DFT results

[DFT-r2SCAN] rock-salt ScSe (space group Fm-3m): modulus of rigidity = 44.6 GPa, Young's modulus of elasticity = 115 GPa, Poisson's ratio σ = 0.28, ρ = 5.06 g cm⁻³, bulk modulus of elasticity = 88.6 GPa, universal elastic anisotropy index = 2.2
[DFT-r2SCAN] Ni2Zn3In (space group No. 191): unscreened free-carrier plasma energy ħω_p = 6.20 eV, minimum unscreened ħω_p over polarizations = 5.51 eV, lowest plasmon energy ħω_pl = 12.50 eV, solar absorptance of an opaque sample = 40 %, T_vis of a 10 nm film = 25 %, energy width ΔE of the hyperbolic window = 0.00 eV
[r²SCAN+U shifted to the HSE06 gap] MgNiGe2O6 (space group No. 14): photon energy hν at the 1 per micron onset of direct absorption = 4.79 eV, computed absorption onset energy minus bandgap = 0.60 eV, photon energy hν at the 10 per micron onset of direct absorption = 5.59 eV, optical absorption coefficient for vertical transitions at a wavelength of 589 nm = 0.00 per μm, theoretical maximum power conversion efficiency of a 0.5 μm thick solar cell from direct absorption = 0.0 %
[DFT-r2SCAN] Hf6C5O (space group No. 12) (remark: metallic, and in good metals electrons carry most of the heat): bulk modulus divided by modulus of rigidity = 1.27, longitudinal wave velocity = 6.23 km s⁻¹, transverse wave speed cT = 3.86 km s⁻¹, Debye sound velocity vD = 4.26 km s⁻¹, Debye temperature = 548 K, glass limit of κ_lat = 1.5 W/(m·K)
[DFT-r2SCAN] NiIrPt (space group No. 129): net magnetization = 0.00 μB/atom
[r²SCAN+U] natrochalcite-type NaNi2Mo2O10H3: electric field gradient Vzz at Na = 0.91 ×10²¹ V/m², electric field gradient asymmetry η at the sodium nucleus = 0.54, unsigned quadrupole coupling constant (QCC) of Na = 2.30 MHz, Na NQR frequency ν_NQR (highest line) = 1.20 MHz, electric field gradient Vzz at Ni = -2.40 ×10²¹ V/m², electric field gradient asymmetry η at the nickel nucleus = 0.66
[r²SCAN+U+rVV10] Cu(C2SO4F3)2·4H2O (space group No. 2): unsigned quadrupole coupling constant (QCC) of S = 18.6 MHz, S NQR frequency ν_NQR (highest line) = 9.30 MHz
[r²SCAN+rVV10] Ca2InBi5 (space group Cmmm): electric field gradient Vzz at Ca = -0.48 ×10²¹ V/m², electric field gradient asymmetry η at the calcium nucleus = 0.86, unsigned quadrupole coupling constant (QCC) of Ca = 0.469 MHz, Ca NQR frequency ν_NQR (highest line) = 0.092 MHz, electric field gradient Vzz at In = -3.62 ×10²¹ V/m², electric field gradient asymmetry η at the indium nucleus = 0.21
[DFT-r2SCAN] SbP2O6F (space group No. 15): ρ = 3.23 g cm⁻³
[r²SCAN+U] ZnNiCoF6 (space group P-31c): 2p-projected electron count per F site in the occupied bands = 5.7, band center ε_2p − E_VBM of occupied F states = -3.94 eV
[DFT-r2SCAN] Rh2MoAl (space group No. 123) (remark: metallic, and in good metals electrons carry most of the heat): carrier thermal conductivity LσT at room temperature calculated with PBEsol = 83 W/(m·K), bulk modulus divided by modulus of rigidity = 1.71, longitudinal wave velocity = 6.75 km s⁻¹, transverse wave speed cT = 3.87 km s⁻¹, Debye sound velocity vD = 4.29 km s⁻¹, Debye temperature = 533 K, glass limit of κ_lat = 1.4 W/(m·K)
[r²SCAN+U] SrCrF4 (space group No. 140): bulk modulus = 72 GPa
[r²SCAN+rVV10] Y8Sn3Te4S (space group No. 166): unscreened free-carrier plasma energy ħω_p = 3.25 eV, minimum unscreened ħω_p over polarizations = 3.18 eV, lowest plasmon energy ħω_pl = 15.18 eV, solar absorptance of an opaque sample = 62 %, T_vis of a 10 nm film = 41 %, energy width ΔE of the hyperbolic window = 0.00 eV
[r²SCAN+U] Sm2Co(SO4)2(TeO3)2 (space group P-1): modulus of rigidity = 24.7 GPa, Young's modulus of elasticity = 62.8 GPa, Poisson's ratio σ = 0.27, ρ = 5.05 g cm⁻³, bulk modulus of elasticity = 37.5 GPa, universal elastic anisotropy index = 3.3
[DFT-r2SCAN] Sc6GeAs3S2 (space group C2/m): closest Sc–S contact distance = 2.67 Å, closest Sc–As contact distance = 2.68 Å, closest Sc–Ge contact distance = 2.68 Å
[r²SCAN+rVV10] Cs2Cu2TiSe4 (space group P42/mcm): 5p-projected electron count per Cs site in the occupied bands = 6.0, band center ε_5p − E_VBM of occupied Cs states = -8.73 eV, 3d-projected electron count per Cu site in the occupied bands = 9.7, band center ε_3d − E_VBM of occupied Cu states = -1.82 eV, 3d-projected electron count per Ti site in the occupied bands = 2.8, band center ε_3d − E_VBM of occupied Ti states = -2.24 eV